ScInGaN₃ (Imm2), +1.2% biaxial strain in the (001) plane; PET-OMat-S (machine-learned potential); strain energy per atom 1.959 meV per atom; avg. in-plane stress (+ = tension) 1.828 GPa
germanium carbide (Fm3̄m), on the lattice of SiC; GGA-PBEsol; DOS within ~0.2 eV of E_F 0.248 states/eV per atom; ⟨v_F⟩ 6.626 10⁵ m/s; Voigt–Reuss–Hill shear modulus 256.8 GPa; E_VRH 645.7 GPa; elastic tensor component C11 781.5 GPa; elastic tensor component C12 274.0 GPa